First-principles data

GGA-PBE gives PtNiGeSi (space group Pm, monoclinic) (remark: doubtful: it includes the strain energy of another functional's geometry) an E$_{form}$ of -0.45 eV atom⁻¹. PET-MAD-S 1.6+D3(BJ) (machine-learned potential) predicts that MoSeTe (space group P$\bar{6}$m2, hexagonal) has an E$_{form}$ of -0.51 eV atom⁻¹. r²SCAN gives BaZrS$_3$ (space group P6$_3$/mmc, hexagonal) an E$_{form}$ of -2.09 eV atom⁻¹. SCAN gives Au$_3$Ag$_2$In$_2$Sn$_3$ (space group Pm, monoclinic) (remark: doubtful: it includes the strain energy of another functional's geometry) an E$_{form}$ of -0.04 eV atom⁻¹. PET-MAD-S 1.6 (machine-learned potential) gives SrZn$_2$Si$_2$ (space group Imm2, orthorhombic) an E$_{form}$ of -0.27 eV atom⁻¹. PBE+U gives Pb$_2$CrO$_4$ (space group I4$_1$/acd, tetragonal) an E$_{form}$ of -1.67 eV atom⁻¹. PET-OMat-S (machine-learned potential) predicts that Sc$_3$Al (space group P6$_3$/mmc, hexagonal) has an E$_{form}$ of -0.27 eV atom⁻¹. PBE+U predicts that Bi2Cr2Fe2O9 (space group P21/c) has an E$_{form}$ of -1.91 eV atom⁻¹. PET-OMat-S+D3(BJ) (machine-learned potential) predicts that RbKLa2Se4 (space group C2/m) has an E$_{form}$ of -1.83 eV atom⁻¹. GGA-PBE gives orthorhombic-I HfO$_2$ (remark: doubtful: it includes the strain energy of another functional's geometry) an E$_{form}$ of -3.61 eV atom⁻¹. In experiments on HfO2 (phase not stated), the formation enthalpy is -1118 kJ/mol. PBE+U gives K$_2$CrMnF$_{10}$ (space group Pmc2$_1$, orthorhombic) an E$_{form}$ of -2.82 eV atom⁻¹. r2SCAN+rVV10 gives Nb2Si2CGe3 (space group Cmm2) (remark: doubtful: it includes the strain energy of another functional's geometry) an E$_{form}$ of 0.29 eV atom⁻¹. GGA-PBE predicts that ScTi$_6$W (space group P$\bar{6}$m2, hexagonal) has an E$_{form}$ of 0.11 eV atom⁻¹. r²SCAN gives 10H-ZnS (space group P6$_3$mc, hexagonal) an E$_{form}$ of -1.00 eV atom⁻¹. In experiments on ZnS (F-43m), the formation enthalpy is -205.98 kJ/mol (298 K, more stable of two crystalline forms). PET-MAD-S 1.6 (machine-learned potential) gives CsAuCuCl$_3$ (space group Ama2, orthorhombic) an E$_{form}$ of -1.03 eV atom⁻¹. r2SCAN+rVV10 predicts that K2AgTiF6 (space group Fm-3m) (remark: doubtful: it includes the strain energy of another functional's geometry) has an E$_{form}$ of -2.88 eV atom⁻¹.